With ωB97M-V//ωB97X-D3(BJ), we obtain for gaseous W(OH) (name: hydroxotungsten) (remark: a ground state's spin is unsure) a sextet–quartet electronic energy gap, E(sextet) − E(quartet) of 0.09 eV.

With ωB97M-V//ωB97X-D3(BJ), we obtain for gaseous MoO⁻ (quartet, anion of: molybdenum monoxide) (remark: a ground state's spin is unsure) a sextet–quartet electronic energy gap, E(sextet) − E(quartet) of 0.18 eV.